Calculated properties

| crystal | symmetry | system | theory | remark | magnetic moment per atom [μ_B/atom] |
|---|---|---|---|---|---|
| YbFe2Ge2 | I4/mmm, no. 139 | (100) surface, 3.9-Å-thick slab | PBEsol+SOC | 4f moments left out | 0.70 |
| NiAgCu3 | R3m, no. 160 | (11-20) surface, 3.9-Å-thick slab | r2SCAN+rVV10 | - | 0.15 |
| Cu2MoBr6 | R-3, no. 148 | 2D form, 2-layer slab | r2SCAN+D3(BJ) | - | 0.22 |
| Fe5Si | P-3m1, no. 164 | (10-10) surface, 6.8-Å-thick slab | PBEsol | - | 1.83 |
| Y3IrO7 | Cmcm | - | HSE06 | - | 0.18 |
| Ba3CaSr2Fe2O12 | P-4, no. 81 | - | PBEsol | doubtful | 0.40 |
| MnFe2Ni2 | P4/mmm | (110) surface, 5.2 Å film | PBEsol | doubtful | 1.84 |
| NiGaF6 | R-3, no. 148 | (10-10) surface, 4.2-Å-thick slab | r2SCAN | doubtful | 0.29 |
| Fe2Co3 | - | thin (0001)-oriented layer, parent-cubic {111} orientation, thickness of about 8 Å, with replacement of the outermost cobalt by manganese | HSE06 | - | 2.78 |
| MnFeSi | P-62m, no. 189 | (10-10) surface, 5.5-Å-thick slab | HSEsol | - | 1.95 |
| YFeF6 | C2/m, no. 12 | - | r2SCAN | - | 0.62 |
| FeCo5 | P-62m | (10-10) surface, 11.1 Å film | r2SCAN | - | 1.94 |
| Mo2VSe6 | Cm, no. 8 | 2D form, 1-layer | HSE06 | - | 0.11 |
| RbEuS2 | R-3m, no. 166 | (11-20) surface, 4.1-Å-thick slab | PBEsol | - | 1.50 |
| K2AgVSe4 | Fddd, no. 70 | (100) surface, 7.3-Å-thick slab | PBEsol | - | 0.10 |
| Ti3Ir2CoGa2Al | Amm2, no. 38 | - | r2SCAN | - | 0.04 |